- interstitial B at the Σ3 (112)[1-10] STGB in fluorite CoSi2, solute concentration at the boundary of 1 atom/1.04 nm²: DFT-r2SCAN (remark: not checked against measurements; it's nearly two separate defects in one place) segregation energy from its most stable form, which pushes one Co off its site into an interstice, in bulk CoSi2 (negative if bound) (most stable site) -0.21 eV